DFT results

| crystal | case | functional | remark | result |
|---|---|---|---|---|
| two-layer SnS2 with antiparallel alignment and atomic planes ordered AbC AcB from bottom to top | 8 GPa out-of-plane compression, bottom-to-top site notation, anions capitalized | HSE06 on r2SCAN+rVV10 geometries | not checked against measurements | E_VBM − E_vac (top-side vacuum, k at 0.38 of Γ→K) -7.033 eV; layer 1 contribution to the VBM (layers counted from the bottom) 51 %; layer 2 contribution to the VBM (layers counted from the bottom) 49 %; conduction band edge at M with respect to the vacuum level above the slab -4.956 eV; wavefunction weight on layer 1 from the bottom at the conduction band edge Ec 26 %; wavefunction weight on layer 2 from the bottom at the conduction band edge Ec 74 % |
| a 5-layer stack of MoS2 in AbA BcB AbA BaB AbA stacking | sites lettered from the bottom, anions in capitals | optB86b-vdW | not checked against measurements | absolute VBM position (referenced to the vacuum above) -5.488 eV; conduction band minimum relative to the top vacuum level -4.526 eV |